Calculations on an O atom (bonded to 1 In, 1 Ga and 1 Zn; 4.00 Å from the defect) at interstitial H (charge -1; as a hydroxyl; nearest metals Zn at 2.5 Å, In at 2.7 Å, Ga at 2.9 Å, In at 3.0 Å and In at 3.0 Å) in melt-quenched amorphous InGaZnO$_{4}$ (quench rate 270 K/ps) with LAK on r2SCAN geometries (remark: such values missed their lab check; a learned potential made the glass; it may ionize in a larger cell; metals trap two of the electrons, and in HSE06 such forms are almost never as stable as charge +1) yield a quadrupole coupling C_Q of ¹⁷O of 5.04 MHz.